First-principles data

Task: estimate the r²SCAN result for a Ga atom (bonded to 5 O at 1.88 to 1.97 Å) in amorphous Ga2O3 (a-Ga2O3) (defect-free, quenched sample 2) (remark: such values missed their lab check; a learned potential made the glass).
Answer: ⁷¹Ga C_Q 20.8 MHz and EFG asymmetry parameter η 0.46